Computed values

We ran binary-encounter-Bethe (BEB) theory on G0W0 levels//ωB97X-D3(BJ) on gaseous GaMe(SMe) (name: (methanethiolato)(methyl)gallium) (remark: this method missed its lab check) and found that its maximum total EI cross section is 14.1 Å².

When Nb on In's site in zinc-blende InAs (F-43m) (charge +1, 1 unpaired electron, no free-carrier scattering) is calculated with r2SCAN + T-matrix and Boltzmann transport (remark: this method missed its lab check on dopants that give free carriers; the defect's scattering is probably a little low; leaves out scattering by the defect's spin or reorientation; the host's gap nearly or wholly closes in this functional; sensitive to a small gap between the defect's levels), the critical defect density nc for a 10% loss of lattice thermal conductivity (LTC) at 300 K is 1.2e+19 cm⁻³ and the critical defect density nc for a 50% loss of lattice thermal conductivity (LTC) at 300 K is 2e+20 cm⁻³.

We ran DD-PBE0 on r2SCAN geometries on interstitial Co in Si-rich a-SiN:H (13 at.% H) (Fermi level at the middle of the band gap) (remark: not checked against measurements; the glass is a bond-switching model; no lower charge was tried; this method may prefer other sites) and found that its charge state with the lowest formation energy is -1 e.

We ran HSE06 on r2SCAN geometries on a Zn atom (bonded to 4 O; 3.58 Å from the defect) at an O vacancy holding one H (charge -1; as H on metal; the missing O was bonded to 1 In and 3 Zn; nearest metals Zn at 1.7 Å, Zn at 1.9 Å, Zn at 2.0 Å, In at 2.4 Å and Zn at 3.6 Å) in a-In–Ga–Zn–O with cation ratio In:Ga:Zn = 1:1:4 (remark: such values missed their lab check; a learned potential made the glass; it may ionize in a larger cell; metals trap two of the electrons, and in HSE06 such forms are almost never as stable as charge +1; includes a lasting rearrangement of the glass) and found that its QCC C_Q for Zn-67 is 19.7 MHz.

When the reaction Al(EtCp)Cl* → Al(EtCp)* + Cl* on Al/Ru-terminated RuAl(110) is calculated with r2SCAN+rVV10//rev-vdW-DF2 (remark: the same calculation in rev-vdW-DF2 missed its lab check; an adsorbate's ring lies on the surface, and has nearly left its metal; the slab's lower magnetic state isn't used), the activation energy from the adsorbed reactant is 0.50 eV.

We ran DFT (r2SCAN) on Al on Si's site next to a vacancy of Si in 3C-SiC (F-43m) (in the lowest form on its migration path) (remark: the pair may not be bound; not checked against measurements) and found that its lowest principal elastic dipole moment at charge -1 and EF = Ev (positive sign: defect expands the lattice) is -18.0 eV, its second-largest principal value of the elastic dipole tensor Pij at q = -1 with the Fermi level at the valence band edge (positive sign for expansion) is -17.7 eV and its elastic dipole tensor, max. principal value (q = -1, EF at VBM, > 0 for expansion) is 11.5 eV.

When interstitial H adjacent to interstitial H (Hᵢ–Hᵢ) in zinc-blende ZnSe (F4̄3m) (charge 0, atom: Zn with 4 Se at 2.44 to 2.46 Å, 4.6 Å from the defect) is calculated with PBEsol ΔSCF on r2SCAN geometries (remark: such values missed their lab check, which had only other elements), the ΔEB(Zn 2p) relative to the perfect crystal is -0.02 eV.

When the etch step *TiF + HCl(g) → *TiF-Cl + H (on 1 O) (HCl splitting its H-Cl bond) on fluorinated TiO₂ anatase (001) with on-top F at 4.7 per nm² (in-plane supercell area: 1.28 nm2) is calculated with RPBE//r2SCAN+rVV10 (remark: not checked against measurements; a higher saddle may lie on the way; the saddle covers only a later part of the step), the E(TS) − E(adsorbed state) is 0.22 eV, the TS energy relative to separated reactants is 0.59 eV and the maximum energy climb along the reaction path, from any state to a later one is 0.59 eV.

When interstitial C near the interface of Al2O3 on 4H-SiC(0001) (1.1 Å into the amorphous Al2O3 from interface 1, the Si face, (0001), of 4H-SiC against Al2O3, bonded to 1 Al + 2 O at charge +2, bonded to 3 Al + 1 O at charge -2) is calculated with TASK (remark: one site in one model; a metastable level in HSE06; includes a wider rearrangement of the stack; the defect moves or rebonds away from this site; not converged with the cell's size; its depth differs with its charge; the same calculation in HSE06 missed its lab check), the trap energy ET − EV for the -1/-2 transition, with EV of 4H-SiC is 1.87 eV.

When a C atom (bonded to 3 H and N; one of 6 alike) of intact adsorbed HfCp(NMe2)3 on hydroxylated m-HfO₂(001) slab with 7.6 bridge-bonded OH per nm² of surface (at a coverage of 0.95/nm²) is calculated with HSE06 ΔSCF on r2SCAN+rVV10 geometries (remark: its lab check passed, but had no case like this; partly dissociated, with a bond stretched by over 18%; at best metastable, as a reacted form is lower), the C 1s core-level binding energy (CLBE, from the surface's pre-adsorption vacuum level, aligned to one measured peak) is 290.22 eV.

We ran ωB97M-V/SMD//B3LYP-D4 on the aqueous oxidation of the Si-H bond of SiF3-H by peracetic acid with HF (3 additional explicit water molecules, 1 M preassociated etchant, stepwise oxidation) (remark: this method missed its lab check) and found that its electronic energy of the pre-reaction complex with respect to the separated reactants is -27.8 kJ mol⁻¹, its Eel(TS1) − Eel(separated reactants) for Si–O bond formation with 3 H transfers is -11.0 kJ mol⁻¹, its relative electronic energy of the first intermediate (adduct, separated reactants = 0) is -28.4 kJ mol⁻¹, its ΔE_TS2 vs. isolated reactants, Si-F formation + H transfer is -11.2 kJ mol⁻¹, its electronic energy of the addition intermediate Int2 relative to the separated-reactant asymptote is -28.2 kJ mol⁻¹ and its electronic energy of the third transition state relative to the separated reactants (H-O forms, Si-H breaks and O-O breaks) is 9.6 kJ/mol.

When Si replacing La (Si_La) in hexagonal La₂O₃ (N↑ − N↓ equivalent to 1 μB at q = 0 and 0 μB at q = -1, higher-lying local minimum at q = 0) is calculated with DFT (r2SCAN) (remark: one charge is never the lowest (negative U); such energies were too low in their lab check), the Eem for electron capture at q = 0 (vertical, if radiative) is 0.07 eV and the E_abs for electron photoemission to the conduction band from q = -1 (vertical) is 2.55 eV.